Computed values

formula & symmetry & functional & remark & energy of mixing from MnFePt3Ni3 and MnFePd3Ni3 in the Pmmm structure [meV/atom] \\
\hline
Mn2Fe2Pd5PtNi6 & Fmmm & SOGGA11 & doubtful: it includes the strain energy of another functional's geometry & 1.254 \\